Calculated properties

splitting of surface-bound CH₃CH(CH₃)OH into surface-bound CH₃C(CH₃)OH and H on the ruthenium (0001) surface already carrying 1.9 cyclopentadienyl ligands per square nanometer, lateral cell area: 1.59 nm² by optB88-vdW//rev-vdW-DF2 (remark: the same calculation in rev-vdW-DF2 missed its lab check on clean surfaces' barriers; the clean surface's cell may differ in width) → transition-state energy relative to that on the clean surface, both referenced to the gas phase 0.31 eV